{"compound": "BaO6SrTiZr", "space_group": "Pmm2", "method": "B3LYP", "remark": "doubtful: it includes the strain energy of another functional's geometry", "enthalpy of mixing ΔH_mix from the Pmm2 end members BaSrTi2O6 and BaSrZr2O6 [meV atom⁻¹]": 13.48}